Calculated properties

At the r2SCAN+rVV10//rev-vdW-DF2 level, cyclo[CH₂CH₂CH₂CH₂CHCH] on Si-terminated tetragonal WSi₂(112) (remark: the same calculation in rev-vdW-DF2 missed its lab check on binding energies) shows an adsorption Gibbs free energy ΔG_ads(T, p) at T = 200 °C and p = 10 Pa, harmonic approximation of -0.16 eV, an adsorption Gibbs free energy ΔG_ads(T, p) at T = 300 °C and p = 10 Pa, harmonic approximation of 0.12 eV and an adsorption Gibbs free energy ΔG_ads(T, p) at T = 400 °C and p = 10 Pa, harmonic approximation of 0.40 eV.